DFT results

| formula | space group | case | functional | result |
|---|---|---|---|---|
| LaCoGe | P4/nmm, #129 | non-spin-polarized | PBE | shear modulus G 30 GPa; modulus of elasticity in tension 76 GPa |
| Rb2InH2(BH4) | P21/m | - | r2SCANh | volume per atom 19 A^3/atom |